crystal  space group  method  result
orthorhombic In2IrNd  Cmcm  r²SCAN  enthalpy of formation -0.66 eV/atom
BaCaGdSbO6  C2/c  r²SCAN  enthalpy of formation -2.85 eV/atom
orthorhombic YAsTe  Pnma  r²SCAN+rVV10  B/G ratio 1.55; longitudinal elastic wave velocity (vl) 4.33 km/s; shear sound velocity 2.55 km/s; Debye sound velocity vD 2.83 km/s; characteristic Debye temperature Θ 287 K; κL,min 0.61 W m-1 K-1
orthorhombic AlIr2Y2  Immm  r²SCAN  cell volume per atom 20.2 Å³ per atom